DFT results

formula	space group	system	functional	volume [Å³ per atom]
AgHg2GaSe4	I-42m	-	LDA	26.2
AgCs3Te	P63/m, hexagonal	-1.5% [0001] uniaxial strain	WC	44.2
Al5InSb6	C222, orthorhombic	-	PBEsol	30.0
Pd5Rh	P4/mmm, tetragonal	-2% (100) biaxial strain	rev-vdW-DF2	14.5